| Crystal | Symmetry | System | Method | Result |
|---|---|---|---|---|
| cubic NbPtCu4 intermetallic | F-43m | - | r²SCAN+SOC | density of states within about 0.4 eV of the Fermi level 0.462 states/eV per atom |
| trigonal Pd2In3 intermetallic | P-3m1 | vanadium-for-indium substitution (6-fold site), 1 in every 18 substituted | DFT (PBEsol) | density of states within about 0.4 eV of the Fermi level 0.401 states/eV per atom; spin polarisation near the Fermi level 27.78 %; net spin moment of the cell 2.633 μB; largest spin moment on one atom 2.268 μB |
| monoclinic Sr3Ag3Zn8 intermetallic | C2/m | - | DFT (r2SCAN) | density of states within about 0.4 eV of the Fermi level 0.439 states/eV per atom |
| hexagonal WN | P-6m2 | F_N, doped with 25% fluorine | DFT (r2SCAN) | density of states within about 0.4 eV of the Fermi level 0.413 states/eV per atom |
| rhombohedral iron cobalt germanide Fe4CoGe2 | R-3m | - | SOGGA11 | density of states within about 0.4 eV of the Fermi level 0.769 states/eV per atom; spin polarisation near the Fermi level 0.81 %; largest spin moment on one atom 2.304 μB |
| cubic Ta3Ni intermetallic | Pm-3n | Hf_Ta, 1 in every 24 substituted | r²SCAN+SOC | density of states within about 0.4 eV of the Fermi level 0.914 states/eV per atom |
| tetragonal ScPd2Ag intermetallic | P4/mmm | Li_Ag, 1 in every 8 substituted | vdW-DF3-opt1 | density of states within about 0.4 eV of the Fermi level 0.492 states/eV per atom |
| trigonal Al4 As3 Ga2 N3 | P3m1 | neutral As_N (next to 4 Al), 36-atom supercell | SCAN | density of states within about 0.4 eV of the Fermi level 0.068 states/eV per atom |
| tetragonal TiAg2Al9 intermetallic | P4/mmm | Mg_Ag, 1 in every 8 substituted | optB88-vdW | density of states within about 0.4 eV of the Fermi level 0.406 states/eV per atom |
| hexagonal ordered YTe0.5Se0.5 | P63/mmc | - | hybrid DFT (HSE06) | density of states within about 0.4 eV of the Fermi level 0.300 states/eV per atom |
| Co2Pd3Ni2 | R3m | - | DFT (PBEsol) | density of states within about 0.4 eV of the Fermi level 1.259 states/eV per atom; spin polarisation near the Fermi level -62.21 %; largest spin moment on one atom 1.962 μB |
| tetragonal Pd2AuIn intermetallic | P4/mmm | neutral C_i, 32-atom supercell | hybrid DFT (HSE06) | density of states within about 0.4 eV of the Fermi level 0.276 states/eV per atom |
| orthorhombic iron aluminum silicide FeAl3Si2 | Pbcn | Zn_Fe, doped with 12.5% zinc | DFT (r2SCAN) | density of states within about 0.4 eV of the Fermi level 0.243 states/eV per atom |
| Ti4Cr2C3N3 | P3m1 | P substituting for C (site 3 of 3), 1 in 12 | DFT (PBEsol) | density of states within about 0.4 eV of the Fermi level 0.361 states/eV per atom; spin polarisation near the Fermi level -3.57 %; net spin moment of the cell 9.507 μB; largest spin moment on one atom 2.002 μB |
| tetragonal Sr2Au3Zn4Sn intermetallic | P-4m2 | - | hybrid DFT (HSE06) | density of states within about 0.4 eV of the Fermi level 0.374 states/eV per atom |
| rhombohedral Ba2PtPdGa6 intermetallic | R-3m | neutral V_Pt, 40-atom supercell | DFT (PBEsol) | density of states within about 0.4 eV of the Fermi level 0.360 states/eV per atom |
| 1T-TiS2 | - | - | rVV10 | density of states within about 0.4 eV of the Fermi level 0.255 states/eV per atom |
| hexagonal ScPd2Zn3 intermetallic | P6/mmm | Pt_Pd, doped with 16.7% platinum | DFT (PBEsol) | density of states within about 0.4 eV of the Fermi level 0.547 states/eV per atom |
| Mg3WN3 | Cmcm | O substituting for N (site 1 of 2), 4.17% O | DFT (PBEsol) | density of states within about 0.4 eV of the Fermi level 0.121 states/eV per atom |
| Hf3NiGe2 | Pnma | - | DFT (r2SCAN) | density of states within about 0.4 eV of the Fermi level 0.531 states/eV per atom |
| MoRhPt | I4mm | neutral Pt vacancy, 27-atom cell | DFT (r2SCAN) | density of states within about 0.4 eV of the Fermi level 0.785 states/eV per atom |
| monoclinic ordered MoP1.5As0.5 | Cm | - | r²SCAN+D3(BJ) | density of states within about 0.4 eV of the Fermi level 0.172 states/eV per atom |
| orthorhombic Y6Rh5Ga intermetallic | Immm | - | rev-vdW-DF2 | density of states within about 0.4 eV of the Fermi level 0.567 states/eV per atom |
| D03 Fe3Ga | Fm-3m | Zn substituting for Ga, 1 in 8 | rVV10 | density of states within about 0.4 eV of the Fermi level 1.025 states/eV per atom; spin polarisation near the Fermi level -34.40 %; net spin moment of the cell 49.3 μB; largest spin moment on one atom 2.368 μB |